Crystal & Space group & Case & Method & Remark & Formation energy [eV/atom] \\
\hline
As$_{8}$Au$_{4}$Ba$_{3}$Sr$_{3}$Zn$_{4}$ & C2/m & - & PET-MAD-S 1.6+D3(BJ) (machine-learned potential) & - & -0.9 \\
Mo$_{5}$Nb$_{3}$ & Im-3m & - & DFT-LDA & doubtful: it includes the strain energy of another functional's geometry & -0.1 \\
ordered AlSb$_{0.5}$P$_{0.5}$ & I-42d & - & r2SCAN+rVV10 & doubtful: it includes the strain energy of another functional's geometry & -0.3 \\
Nb$_{2}$O$_{6}$Sn & C2/c & - & HSE06 hybrid DFT & - & -2.4 \\
AlBaIrO$_{6}$ & P312 & - & MACE-MPA-0+D3(BJ) (machine-learned potential) & - & -2.0 \\
ordered Hf$_{0.2}$Zr$_{0.8}$Se$_{2}$ & C2/m & 2D slab, 1-layer & PET-OMat-S+D3(BJ) (machine-learned potential) & - & -1.2 \\
LaMg$_{2}$Pt & Cmcm & - & rev-vdW-DF2 & doubtful: it includes the strain energy of another functional's geometry & -0.7 \\
TiRe2S3Se3 & Cm & - & DFT-LDA & - & -0.8 \\
Fe$_{3}$Ir & Pmmn & - & optB88-vdW & doubtful: it includes the strain energy of another functional's geometry & 0.0 \\
Hf$_{5}$N$_{2}$Zr$_{2}$ & C2/m & - & PET-OMat-S (machine-learned potential) & - & -0.8 \\
Cl$_{6}$Li$_{2}$Te & P-31m & 2D slab, 1-layer & rVV10 & - & -1.3 \\
BiCsSn & P6$_{3}$mc & - & vdW-DF-C09 & - & -0.4 \\
Cu$_{3}$SbSn & P2$_{1}$/m & - & AM05 & doubtful: it includes the strain energy of another functional's geometry & 0.0 \\
Sr8AsP5 & I-4 & - & DFT (PBEsol) & - & -1.1 \\
Ti3MnFe2 & P4/mmm & - & SevenNet-l3i5 (machine-learned potential) & - & -0.5 \\
PbSSeTa & C2/m & - & r2SCAN meta-GGA & - & -0.9 \\